Simulation summary

## a-InGaZnO4 with OH coverage of 6.9 nm⁻², surface O atom (bonded to Ga and In, and to Al of the adsorbate; 0.4 Å below the adsorbate-free surface's top heavy atom; one of 2 alike) beside the adsorbed product of the step O-H* + O-AlMe2* → (O)2AlMe* + CH4 (earlier: AlMe3 monomer binds at O-H and loses Me as CH4), θ = 0.86 nm⁻²
r2SCAN+rVV10 results
remark: one small patch, and a learned potential made the glass; the surface is metastable, as it has a lower form; the product may have lower forms
bond length O-Ga: 1.89 Å
bond length O-In: 2.06 Å
bond length O-Al (to the adsorbate): 1.83 Å